Simulation summary

Q: What does self-consistent phonons (a learned potential corrected by r2SCAN, on DFT's structure as the potential relaxed it when warm) give for Lu$_3$Sc$_2$Ge$_3$ (space group P6$_3$/mcm) (temperature: 300)?
A: The static frequency of the softest supercell mode at 300 K from SCPH with an r2SCAN-corrected MLIP is 36 cm-1, the lowest static phonon frequency among unit-cell-doubling modes at 300 K from SCPH using an r²SCAN-corrected interatomic potential is 51 cm-1, the lowest static optical phonon frequency at Γ (SCPH, r²SCAN-corrected potential, 300 K) is 65 cm-1, the anharmonicity measure σ including zero-point motion at 300 K from SCPH with an r2SCAN-corrected potential is 0.15, the volume at 300 K from SCPH with an r2SCAN-corrected machine-learned potential is 21.78 Å3/atom and the SCPH phonon free energy at 300 K using a machine-learned potential corrected to r2SCAN is -32.5 meV atom⁻¹.

Task: estimate the DFT-r2SCAN result for ZnBe$_3$Se$_4$ (space group P3m1).
Answer: r2SCAN electronic dielectric constant 5.75